When the gas-phase dissociative ionization e⁻ + Al(NEt2)3 → Al(NEt2)2⁺ + NEt2 + 2 e⁻ is calculated with ωB97M-V//ωB97X-D3(BJ) (remark: not checked against measurements), the thermodynamic energy threshold E_thr at 0 K is 9.40 eV. We ran r²SCAN+rVV10 on rutile TiO2 with 1 Mg_Ti and 1 V_O per 8-f.u. cell (lowest arrangement found, (001) film at 0% biaxial strain, space group Cm) (remark: not checked against measurements) and found that its effective coordination number (ECoN) of Ti is 5.4, its maximum Ti displacement from the ideal position is 0.40 Å and its maximum O displacement from the ideal position is 0.19 Å. We ran harmonic transition-state theory on optB88-vdW//rev-vdW-DF2 on breakdown of CCHCHC(C)CHC already adsorbed on rhodium (211) into CCHCHCC* and CHC* (remark: the same calculation in rev-vdW-DF2 missed its lab check on barriers) and found that its log10 of the forward rate constant in s⁻¹ at 200 °C is 1.1, its log10 of the forward rate constant in s⁻¹ at 300 °C is 3.3, its log10 of the forward rate constant in s⁻¹ at 400 °C is 4.8 and its log10 of the reverse rate constant in s⁻¹ at 300 °C, per site at unit coverages is -1.1. When a free pair of neutral boron and phosphorus atoms (lowest electronic state found, relative to the separate atoms) is calculated with scalar-relativistic r²SCAN (remark: not checked against measurements), the interatomic potential at 0.07 Å is 9751.3 eV, the interatomic potential at 0.1 Å is 5796.9 eV, the interatomic potential at 0.125 Å is 4077.6 eV, the interatomic potential at 0.15 Å is 3017.8 eV, the interatomic potential at 0.2 Å is 1837.7 eV and the interatomic potential at 0.25 Å is 1217.3 eV. When F occupying the oxygen site in amorphous 3:2:1 In-Ga-Zn oxide (at an O site originally bonded to In at 2.08 Å, In at 2.13 Å, In at 2.27 Å) is calculated with DFT-r2SCAN (remark: a learned potential made the glass; not checked against measurements; one site in one model), the reaction energy Er for occupying the vacant O site from ½F2 (charge state going from 0 to +1, electron chemical potential at the CBM, negative if downhill) is -4.62 eV and the reaction energy Er for occupying the vacant O site from ½F2 (charge state going from +2 to +1, electron chemical potential at the CBM, negative if downhill) is -4.85 eV. We ran DFT-HSE06 on wurtzite-structure AlN containing 25 at.% magnesium and 25 at.% hafnium relative to total cations (stress-free, one quasi-random Al24Mg12Hf12N48 cell) and found that its c-axis longitudinal speed of sound under open-circuit conditions is 6.61 km/s. When an O atom (neighbours In at 2.08 Å (which has 5 O), In at 2.10 Å (5 O), In at 2.16 Å (5 O)) in amorphous In-Ga-Zn oxide (In:Ga:Zn = 3:1:2) (defect-free, quenched sample 1, 1 eV broadening, energy scale calibrated to ZnO's measured peak) is calculated with LAK with a full core hole on r²SCAN geometries (remark: such values missed their lab check; a learned potential made the glass), the O K-edge XANES onset energy at σ = 0.25 Mb is 530.82 eV, the E_centroid (O K-edge XAS, 528–548 eV) is 538.31 eV, the E_peak (O K-edge XAS, peak 1 of 3) is 532.3 eV, the O K-edge XAS peak position (peak 2 of 3) is 536.7 eV and the O K-edge absorption peak energy (3rd of 3 peaks) is 540.8 eV. We ran rev-vdW-DF2 on SiBr2I adsorbed on Si-terminated ZrSi2(021) (axes c < a < b) and found that its shortest bond between an Si atom of the adsorbate and an Si atom of the surface is 2.30 Å, its shortest interfacial Br–Zr bond, adsorbate Br to surface Zr is 3.13 Å, its shortest interfacial I–Si bond, adsorbate I to surface Si is 2.74 Å, its shortest interfacial I–Zr bond, adsorbate I to surface Zr is 3.08 Å, its d_max(Br-Si) within the adsorbate is 2.31 Å and its d(Si–I) in the adsorbate is 2.84 Å. When the N_O defect in a-In-Ga-O (In/Ga = 1/1) (at an O site originally bonded to Ga at 1.90 Å, Ga at 1.92 Å, In at 2.24 Å) is calculated with DFT-HSE06 (remark: a learned potential made the glass; not checked against measurements, and a related check on crystals missed; a single hole may be bound too weakly; one site in one model; may include the glass's own relaxation), the (-/0) defect level below the bottom of the conduction band is 0.90 eV and the (-/0) defect level above the top of the valence band is 1.73 eV. We ran HSE06 on r²SCAN geometries on an O atom (bonded to 1 In, 1 Ga and 1 Zn; 3.95 Å from the defect) at interstitial H (charge -1; as a hydroxyl; nearest metals In at 2.4 Å, Zn at 2.5 Å, In at 2.6 Å, Zn at 2.6 Å and Ga at 3.5 Å) in amorphous indium gallium zinc oxide with an atomic ratio of In:Ga:Zn = 1:1:4 (remark: such values missed their lab check; a learned potential made the glass; it may ionize in a larger cell; metals trap two of the electrons, and in HSE06 such forms are almost never as stable as charge +1) and found that its electric quadrupole coupling constant C_Q of the O-17 nucleus is 4.59 MHz. We ran r²SCAN+rVV10//rev-vdW-DF2 on the loss of one H atom from adsorbed CH3O to the Mo(321) surface, leaving HCHO* and H* (remark: the same calculation in rev-vdW-DF2 missed its lab check) and found that its ETS − EIS, with the adsorbed reactant as initial state is 0.70 eV. We ran LAK on r²SCAN+rVV10 geometries on 2H-WS2 (space group P63/mmc) with Ta replacing 4.17% of the W atoms (7.7×10²⁰ cm⁻³) (bulk layered crystal, periodic array of neutral dopants, at the undoped r2SCAN+rVV10 lattice, no spin-orbit coupling) (remark: not checked against measurements) and found that its energy of the conduction valley at 0.25 of the way from K to H relative to the band edge (undoped host) is 0.163 eV and its change on doping in the energy of the conduction valley at 0.25 of the way from K to H relative to the band edge is 0.029 eV.